First-principles data

Calculations on HfWO5 [I4mm] with revPBE (remark: doubtful) yield an effective mass of electrons of 0.46 m_e.
With PBE, we obtain for AuGaTe2 [P4/nmm] (+1.5% biaxial strain in the (001) plane) an out-of-plane strain ε_⊥ for the (001) orientation of -0.699 %.